AuMgZn₁₁ [C2/m] was studied in DFT (r2SCAN), where its heat of formation equals -0.05 eV per atom. Au₂Pt₂Zn₃ [C2/m] was studied in DFT (r2SCAN), where its heat of formation equals -0.34 eV per atom.